PET-MAD-S 1.6 (machine-learned potential) predicts that the (001) surface plane of Zn2IrTi (space group No. 11) (film 10.0 angstroms in thickness) has a γ_surf of 1.44 J/m2.
mBEEF predicts that the (010) surface plane of InSbTe4 (space group No. 12) (film 8.6 angstroms in thickness) (remark: doubtful: it includes the strain energy of another functional's geometry) has a γ_surf of 0.21 J/m2.
r2SCAN+SOC gives the (100) surface of Cu2InAlTe4 (space group I-42m) (6.1 Å film) (remark: doubtful: it includes the strain energy of another functional's geometry) a γ_surf of 0.51 J/m2.
HSEsol gives the (100) surface of SrMg2AuGa (space group I4mm) (4.4 Å film) (remark: doubtful: it includes the strain energy of another functional's geometry) a γ_surf of 0.85 J/m2.
DFT (PBEsol) gives the (110) surface of AgIn4 (space group I4/mmm) (4.6 Å film) a γ_surf of 0.59 J/m2.
HSE06 hybrid DFT predicts that the (10-10) surface plane of dititanium nitride (space group No. 162) (film 11.8 angstroms in thickness) (remark: doubtful: it includes the strain energy of another functional's geometry) has a γ_surf of 2.36 J/m2.
DFT (PBEsol) predicts that the (010) surface plane of NiCoTi2Si2 (space group No. 26) (film 13.8 angstroms in thickness) has a γ_surf of 2.86 J/m2.
vdW-DF3-opt1 predicts that the (001) surface plane of BaSiSe3 (space group No. 12) (film 21.3 angstroms in thickness) (remark: doubtful: it includes the strain energy of another functional's geometry) has a γ_surf of 0.26 J/m2.
r2SCAN meta-GGA gives the (111) surface plane of TaFr2Cl6 (space group No. 225) (film 18.0 angstroms in thickness) a γ_surf of 0.09 J/m2.
BEEF-vdW gives the (010) surface of Al2Cu (space group P21/m) (7.0 Å film) (remark: doubtful: it includes the strain energy of another functional's geometry) a γ_surf of 1.07 J/m2.
HSE12 gives the (10-10) surface plane of IrLi2Si3 (space group No. 194) (film 12.9 angstroms in thickness) (remark: doubtful: it includes the strain energy of another functional's geometry) a γ_surf of 0.99 J/m2.
r2SCAN+D3(BJ)-ATM gives the (100) surface of SrMg2O3 (space group Immm) (5.0 Å film) a γ_surf of 1.81 J/m2.
r2SCAN meta-GGA predicts that the (100) surface of TaB2 (space group I41/amd) (7.9 Å film) has a γ_surf of 2.51 J/m2.
r2SCAN meta-GGA gives the (100) surface plane of WHfS4 (space group No. 4) (film 11.3 angstroms in thickness) (remark: doubtful: it includes the strain energy of another functional's geometry) a γ_surf of 0.63 J/m2.
MACE-MPA-0 (machine-learned potential) predicts that the (101) surface of Fe5Al4Si (space group P4/mmm) (8.3 Å film) has a γ_surf of 2.19 J/m2.
PET-MAD-S 1.6+D3(BJ) (machine-learned potential) gives the (101) surface plane of scheelite lanthanum niobate (film 14.6 angstroms in thickness) a γ_surf of 1.20 J/m2.
r2SCAN+D3(BJ)-ATM+SOC predicts that the (001) surface plane of AlPd8 (space group No. 139) (film 7.7 angstroms in thickness) (remark: doubtful: it includes the strain energy of another functional's geometry) has a γ_surf of 2.00 J/m2.
MACE-MPA-0 (machine-learned potential) gives the (100) surface plane of CrNb4N5 (space group No. 87) (film 10.3 angstroms in thickness) a γ_surf of 1.09 J/m2.
HISS predicts that the (11-20) surface plane of Cd5S3Te2 (space group No. 160) (film 6.4 angstroms in thickness) (remark: doubtful: it includes the strain energy of another functional's geometry) has a γ_surf of 0.32 J/m2.
DFT (PBEsol) predicts that the (100) surface plane of Ag3SiTe4 (space group No. 121) (film 6.2 angstroms in thickness) has a γ_surf of 0.35 J/m2.
DFT-LDA gives the (100) surface of InGeTe3 (space group P21/m) (11.1 Å film) a γ_surf of 0.24 J/m2.
DFT (PBEsol) gives the (100) surface plane of AlInCu2S2Se2 (space group No. 5) (film 13.8 angstroms in thickness) a γ_surf of 0.85 J/m2.
r2SCAN meta-GGA gives the (110) surface of Sr2AuN (space group P21/m) (8.9 Å film) a γ_surf of 0.84 J/m2.
PET-MAD-S 1.6 (machine-learned potential) gives the (101) surface plane of Mo5Nb4Ti (space group No. 123) (film 12.5 angstroms in thickness) a γ_surf of 2.89 J/m2.